Simulation summary

amorphous InGaZnO4 of low density (4.75 g/cm³), O atom (neighbours Zn at 1.86 Å (which has 4 O), In at 2.11 Å (5 O), In at 2.17 Å (3 O); 2.92 Å from the defect) at an O vacancy holding one H (charge -1; as H on metal; the missing O was bonded to 2 In, 1 Ga and 1 Zn; nearest metals Zn at 2.1 Å, Ga at 2.2 Å, In at 2.6 Å, Ga at 3.2 Å and In at 3.2 Å) by HSE06 on r2SCAN geometries (remark: such values missed their lab check; a learned potential made the glass; it may ionize in a larger cell; metals trap two of the electrons, and in HSE06 such forms are almost never as stable as charge +1; includes a lasting rearrangement of the glass) → quadrupole coupling C_Q of ¹⁷O 4.65 MHz, field-gradient asymmetry η 0.07